Crystal & Symmetry & System & Functional & Remark & Result \\
\hline
BaSn3O4 & P-62c & - & HSE & doubtful: it includes the strain energy of another functional's geometry & energy of formation -1.73 eV/atom \\
Ba2SnBi5 & I4mm & - & PET-OMat-S (machine-learned potential) & - & lowest optical phonon at the zone centre (negative if imaginary) 17.98 cm⁻¹ \\
C4H4TlI3N2 & P-1 & at 2 GPa & optB88-vdW & - & calculated band gap 1.51 eV \\
cubic NaTaO3 & Pm-3m & - & PBEsol+SOC & doubtful & hole mass (harmonic mean over directions) 1.607 m_e \\